DFT results

Fe₅Co₆Ge (No. 71) by PET-OMat-S (machine-learned potential) -> Debye characteristic temperature from elastic data 439.2 K
Y3Sc2In2N7 (R3m), La substituting for Y (site 1 of 3), 1 in 9 by r²SCAN -> substitutional energy 1.53 eV